Simulation summary

| Compound | Case | Method | Remark | Result |
|---|---|---|---|---|
| adsorbate-free Si(001)-(2×1) | reaction AsH3(g) → AsH2* + H* (dissociative adsorption; AsH2 goes to the Si atom and H to the Sb atom) at the two atoms of one dimer (bare Si and bare Sb), 2.36 nm² cell | r2SCAN+rVV10 | not checked against measurements | energy of reaction, from isolated reactants to product -0.75 eV; best-site reaction energy, separated reactants to product (best of the sites found) -0.99 eV |
| loss of one H atom from adsorbed CHNH2 to the Al/Sc-terminated Al3Sc(111) surface, leaving CHNH* and H* | - | RPBE//rev-vdW-DF2 | not checked against measurements | reaction energy at infinite separation of the adsorbed species -0.09 eV |
| loss of one I atom from adsorbed SiI3N(CH3)2 to the surface, forming SiI2N(CH3)2* and I*, on Si-terminated TiSi2 (C54) (111) | - | RPBE//rev-vdW-DF2 | not checked against measurements | reaction energy at infinite separation of the adsorbed species -1.01 eV |
| loss of a C atom from CCCC* to the Al/Co-terminated CoAl(110) surface, leaving CCC* + C* | - | optB88-vdW//rev-vdW-DF2 | not checked against measurements; the program warned about an electronic state | reaction energy at infinite separation of the adsorbed species 0.16 eV |
| Mo (110), bare | reaction Mo(CO)6 → Mo(CO)5* + CO* at a full inhibitor layer of methanesulfonic acid (bound by MeSO3H → CH3SO3* + ½ H2; 5.9 per nm²), less one molecule per cell,, 1.54 nm² cell | r2SCAN+rVV10 | not checked against measurements; the reference layer relaxed to a lower form | ΔE_r for forming the adsorbed products from the non-interacting reactants 0.19 eV |
| AlCl* + H* → Al* + HCl* on the Cu(111) surface | - | RPBE//rev-vdW-DF2 | this method puts whole depositions too far uphill | reaction energy at infinite separation of the adsorbed species 2.06 eV |
| surface reaction RhCl(PF3)_ads → RhCl_ads + PF3_ads over Rh(211) | - | RPBE//rev-vdW-DF2 | this method puts whole depositions too far uphill | reaction energy at infinite separation of the adsorbed species -0.29 eV |
| reaction H2* + Br* → HBr* + H* on Si-terminated tetragonal WSi2(112) | - | r2SCAN+rVV10//rev-vdW-DF2 | not checked against measurements | reaction energy at infinite separation of the adsorbed species 0.78 eV |
| a-ZrO2 | reaction Zr-O + HCl → Zr-Cl + H-O of one molecule with one Zr-O bond, at one 2.05 Å bond picked as typical, with the attacked Zr bonded to 7 O, and the leaving O to 3 Zr at angles of 98° and 140° to the bond | PBE0-D3(BJ) on r2SCAN+rVV10 geometries | the same calculation in r2SCAN+rVV10 missed its lab check on reaction energies; a learned potential made the glass; other bonds change too; the search is unsure in glasses with a metal; the molecule falls apart with no barrier; the attacked bond doesn't fully break; includes a lasting rearrangement of the glass | overall reaction energy from the free gas molecule and guest-free glass to the product (negative if downhill) 0.99 eV |
| BHN(C(CH3)(NCH3))(CH3)* → BN(C(CH3)(NCH3))(CH3)* + H* on the Ru(10-15) surface | - | rev-vdW-DF2 | not checked against measurements; a bond is so stretched that an adsorbate may be little more than its pieces | reaction energy at infinite separation of the adsorbed species -0.50 eV |
| Si0.5Ge0.5(100)-(2×1), with one H on each dimer atom | etch step F2(g) → F (on a further Si and a further Ge) + F (on its neighbour Si), with the surface's Si-Ge parted (the first reaction of F2 near the Ge-Si dimer bond of (*Ge)2(*SiH)GeH), 1.22 nm² cell | HSE06-D3(BJ)//r2SCAN+rVV10 | not checked against measurements; one random arrangement of the alloy | reaction energy referenced to the separated reactants -5.69 eV |
| the reaction CH3CH(C)NC(CH3)O* → CH3C(O)N* + CH3CHC* on Co(0001) | - | rev-vdW-DF2 | not checked against measurements | reaction energy at infinite separation of the adsorbed species -0.33 eV |
| amorphous Al2O3 with 7.2 OH per nm² | reaction Mo(CO)6 → Mo(CO)5* + CO at a full inhibitor layer of butanoic acid (bound by nPrCOOH + OH* → C4H7O2* + H2O; 4.5 per nm²), less one molecule per cell,, 1.11 nm² cell | r2SCAN+rVV10 | not checked against measurements; one patch of a glass that a learned potential made; the reference layer relaxed to a lower form; the slab has a lower form | ΔE_r for forming the adsorbed products from the non-interacting reactants 0.79 eV; ΔE, separated reactants → separated products 0.91 eV |
| surface reaction cyclo[C(CHCH3)CHCHCHCH]* → cyclo[C(CHCH2)CHCHCHCH]* + H* on a δ-Ni2Si(100) surface terminated by Ni (axes chosen so that b < a < c) | - | optB88-vdW//rev-vdW-DF2 | not checked against measurements | reaction energy at infinite separation of the adsorbed species 0.19 eV |
| amorphous SiO2 (4.1 OH per nm²) with Mo(NMe2)4 chemisorbed at a surface O-H site as O-Mo(NMe2)3* after loss of one dimethylamine molecule | reaction Mo(NMe2)3* + H2 → MoH(NMe2)2* + HNMe2, 1.45 nm² cell | rev-vdW-DF2//r2SCAN+rVV10 | not checked against measurements; one patch of a glass that a learned potential made; the slab has a lower form | ΔE_r for forming the adsorbed products from the non-interacting reactants 0.23 eV |
| SiBCN (amorphous, 8 at% H, model formula Si28B24N54C8H10) | reaction Si-C + H2O → Si-OH + H-C of one molecule with one Si-C bond, lowest found in a search over such bonds | rev-vdW-DF2 on r2SCAN+rVV10 geometries | the same calculation in r2SCAN+rVV10 missed its lab check on reaction energies; the glass is a bond-switching model; this glass's gap and easiest reactions may be those of defects | overall reaction energy from the free gas molecule and guest-free glass to the product (negative if downhill) -1.38 eV |
| the reaction SiHCl* → SiCl* + H* on Si-terminated IrSi(011) (axes b < a < c) | - | optB88-vdW//rev-vdW-DF2 | not checked against measurements | reaction energy at infinite separation of the adsorbed species 0.17 eV |
| surface reaction SiCl3CH3_ads → CH3_ads + SiCl3_ads over Ni(111) | - | RPBE//rev-vdW-DF2 | not checked against measurements | reaction energy at infinite separation of the adsorbed species 0.15 eV |
| amorphous Ta2O5 with 4.7 OH per nm² | reaction Ru(tmm)(CO)3 → Ru(tmm)(CO)2* + CO (Ru(tmm)(CO)3 = tricarbonyl(trimethylenemethane)ruthenium) at a full inhibitor layer of trimethoxy(propyl)silane (bound by Si(nPr)(OMe)3 + H* → SiC5H13O2* + CH4O; 1.6 per nm²), 1.27 nm² cell | ωB97M-V//r2SCAN+rVV10 | not checked against measurements; one patch of a glass that a learned potential made; the slab has a lower form | ΔE_r for forming the adsorbed products from the non-interacting reactants 0.19 eV; ΔE, separated reactants → separated products 0.52 eV |
| H-terminated Ge(110) | reaction H* + H* → H2(g) (recombinative desorption) at two bonded surface atoms (Ge-H and Ge-H), 1.36 nm² cell | HSE06-D3(BJ)//r2SCAN+rVV10 | not checked against measurements | energy change of reaction, final state = separated products 1.42 eV; energy of reaction to the adsorbed products (desorption not included) 1.33 eV; product desorption energy 0.09 eV |
| reaction Ir(chd)* → Ir(cyclo[CH2CHCHCHCHCH])* + H* on Ir(111) | chd: 1,3-cyclohexadiene | RPBE//rev-vdW-DF2 | this method puts whole depositions too far uphill | reaction energy at infinite separation of the adsorbed species 0.04 eV |
| *WHCl4 + *H → *WCl4 + *H2 on W(110) | - | RPBE//rev-vdW-DF2 | this method puts whole depositions too far uphill | reaction energy at infinite separation of the adsorbed species 0.94 eV |
| reaction MoO2Cl2* + Si* → MoO2Cl* + SiCl* on Si-terminated Mo5Si3(110) | - | RPBE//rev-vdW-DF2 | this method puts whole depositions too far uphill | reaction energy at infinite separation of the adsorbed species -0.87 eV |
| a-Si2N2O (NH2: 1.7 nm⁻², OH: 3.4 nm⁻², NH: 3.4 nm⁻²) | reaction N-H* + Hf(NEtMe)4 → N-Hf(NEtMe)3* + HNEtMe (Hf(NEtMe)4 = tetrakis(ethylmethylamido)hafnium), 1.18 nm² cell | r2SCAN+rVV10 | not checked against measurements; its edge-sharing tetrahedra may be unusually reactive; one patch of a glass that a learned potential made; the slab has a lower form | ΔE, separated reactants → separated products -1.04 eV; energy of the separated products relative to the separated reactants, with surface annealing -1.25 eV |
| surface reaction Ta(NH2)Cl4* → TaCl4* + NH2* on the N termination of ε-phase TaN(10-11) | - | optB88-vdW//rev-vdW-DF2 | this method puts whole depositions too far uphill; a bond is so stretched that an adsorbate may be little more than its pieces | reaction energy at infinite separation of the adsorbed species -1.10 eV |
| silicon (amorphous, hydrogenated, 10 at.% H, cell formula H12Si108) | reaction Si-Si + HF → Si-F + H-Si of one molecule with one Si-Si bond, mean over 2 typical bonds | PBE0-D3(BJ) on r2SCAN+rVV10 geometries | the same calculation in r2SCAN+rVV10 missed its lab check on reaction energies; a learned potential made the glass; some cells of the glass have a lower form; many such bonds gave no path | overall reaction energy from the free gas molecule and guest-free glass to the product (negative if downhill) -0.03 eV |
| AlN(0001) fully covered by NH2 and NH3 in a 3:1 ratio, one per top Al site | reaction MoCl5 → MoCl4(NH)* + Cl* (in which its Mo-Cl bond parts, with what it took from the surface in brackets), 1.00 nm² cell | r2SCAN+rVV10 | not checked against measurements; other bonds change too; the polar slab has an unscreened field | energy change from isolated reactants to adsorbed products, surface annealed -2.83 eV |
| the reaction CNH* → CN* + H* on Co/Si-terminated CoSi2(110) | - | r2SCAN+rVV10//rev-vdW-DF2 | not checked against measurements | reaction energy at infinite separation of the adsorbed species -0.19 eV |
| Ta(CH3)2Cl2* → Ta(CH3)Cl2* + CH3* on Al-terminated Al3Ta(110) | - | rev-vdW-DF2 | this method puts whole depositions too far uphill | reaction energy at infinite separation of the adsorbed species 0.15 eV |
| otherwise H-covered Si(001)-2×1 with unrebonded SB steps | reaction GeCl2(g) → GeCl2* (addition to dangling bonds; the Ge atom bridges the two sites) at two neighbouring atoms of a step's edge (bare Si and bare Si), 4.73 nm² cell | rev-vdW-DF2//r2SCAN+rVV10 | not checked against measurements | energy of reaction, from isolated reactants to product -1.66 eV |
| reaction Ti(N(CH3)2)* + H* → Ti* + HN(CH3)2* on Al-terminated γ-TiAl(110) | - | RPBE//rev-vdW-DF2 | this method puts whole depositions too far uphill | reaction energy at infinite separation of the adsorbed species 0.70 eV |
| loss of one Cl atom from adsorbed AlHCl to the Al/Ni-terminated NiAl(110) surface, leaving AlH* and Cl* | - | rev-vdW-DF2 | this method puts whole depositions too far uphill | reaction energy at infinite separation of the adsorbed species 0.60 eV |